First-principles data

At the r2SCAN+rVV10 level, amorphous Sn$_{22.1}$In$_{9.6}$Al$_{3.9}$O$_{64.4}$ (remark: a learned potential made the glass; this method failed its lab check; its conductivities tend to be low) shows an Allen–Feldman (AF) thermal conductivity at T = 300 K of 0.801 W/mK and a thermal diffusivity at 300 K of 0.326 mm²/s.